Calculated properties

gaseous B(SiH3)2, name: bis(silyl)boron by binary-encounter-Bethe (BEB) theory on G0W0 levels//ωB97X-D3(BJ) (remark: not checked against measurements) -> total electron-impact ionization cross section at 50 eV 11.8 Å², total electron-impact ionization cross section at 70 eV 11.7 Å², total electron-impact ionization cross section at 100 eV 10.8 Å², total electron-impact ionization cross section at 200 eV 7.88 Å², total electron-impact ionization cross section at 500 eV 4.33 Å², total electron-impact ionization cross section at 1000 eV 2.56 Å²
gaseous Cr(CO)5(SMe2), name: pentacarbonyl(dimethyl sulfide)chromium by binary-encounter-Bethe (BEB) theory on Hartree-Fock orbitals with an ωB97M-V threshold (remark: not checked against measurements; its ionization threshold is unsure) -> total electron-impact ionization cross section at 50 eV 22.2 Å², total electron-impact ionization cross section at 70 eV 24.7 Å², total electron-impact ionization cross section at 100 eV 25.2 Å², total electron-impact ionization cross section at 200 eV 21.3 Å², total electron-impact ionization cross section at 500 eV 13.2 Å², total electron-impact ionization cross section at 1000 eV 8.20 Å²